Computed values

K2AgF6 (C2/m) by r²SCANh => net magnetic moment μ 0.00 Bohr magnetons per atom
KMnTaCl7 (P42/mmc) by r²SCAN+rVV10 => maximum local magnetic moment 4.32 μ_B, volume magnetization μ0M 0.00 T, energy change from FM to the most stable non-FM ordering -13 meV per magnetic atom